Compound, Space group, Functional, Remark, Result
Be16VGe15As32, P-4, r²SCANh, the magnetic order is undecided, largest atomic magnetic moment 1.23 μ_B; J_s 0.01 T
VNaO2F2, P21, HSE, -, computed direct gap E_g^dir 4.44 eV